Calculated properties

According to r²SCAN+D4, Al2 Cd3 Te6 (R3) (at the lattice parameters of Zn3Al2Te6) has a mean electronic relative permittivity of 7.447, a long-wavelength refractive index (mean over directions) of 2.729 and a birefringence (extraordinary less ordinary index) of 0.127.
At the r2SCAN level, Ca4 Mg1 Te5 (R-3m) shows a hole mass (harmonic mean over directions) of 0.397 m_e.
At the r2SCAN level, ordered MgTe0.25Se0.75 (Pm-3m) ((111)-plane biaxial strain: +2%) (remark: without LO-TO splitting) shows a highest zone-center phonon frequency of 255 cm⁻¹.
According to HSE06, Cs1 Ir1 Se2 (P63/mmc) has a theoretical smallest direct gap of 2.073 eV, a hole mass (harmonic mean over directions) of 0.741 m_e, a shear modulus (Hill average) of 35.41 GPa, a Young's modulus (Hill average) of 89.31 GPa, an elastic constant C11 of 138.1 GPa and an elastic constant C12 of 48.26 GPa.
According to PBEsol, Zr2CoIr3In2 (C222) (remark: without LO-TO splitting) has a highest zone-center phonon frequency of 252 cm⁻¹.
At the PBEsol level, Be1 Ca3 N2 O1 (P4/mmm) shows an elastic constant C13 of 48.38 GPa, an elastic constant C33 of 224.4 GPa, an elastic constant C44 of 26.94 GPa, a Poisson's ratio (Hill average) of 0.284, a longitudinal speed of sound in a polycrystal of 7.493 km/s and a transverse speed of sound in a polycrystal of 4.117 km/s.
At the HSE06 level, Cl2 Fr2 K2 O1 (I4/mmm) (remark: without LO-TO splitting) shows a highest zone-center phonon frequency of 254 cm⁻¹.
According to r2SCAN, Ag1 W5 (Cmmm) ((001)-plane biaxial strain: +1%) has a density of states within about 0.2 eV of the Fermi level of 0.817 states/eV per atom, an energy relative to the unstrained cell of 4.603 meV/atom and a mean in-plane stress, positive in tension of 4.331 GPa.
According to PBEsol, Li1 P1 Sr1 (P-6m2) ((11-20)-plane biaxial strain: -1.2%) has a lowest optical phonon at the zone centre (negative if imaginary) of 135.6 cm⁻¹.
According to SevenNet-l3i5 (machine-learned potential), Ga1 Mg2 Si1 (Amm2) (under uniaxial strain of -0.75% in the [100] direction) has an energy relative to the unstrained cell of 0.184 meV/atom and a uniaxial stress, positive in tension of -0.405 GPa.
According to r2SCAN, FeB2O4 (C2/c) (remark: not the ground state) has a net magnetic moment of 0.57 μB per atom.
At the rev-vdW-DF2 level, Ge2 Pt1 S6 (C2/m) shows a theoretical band gap of 0.76 eV.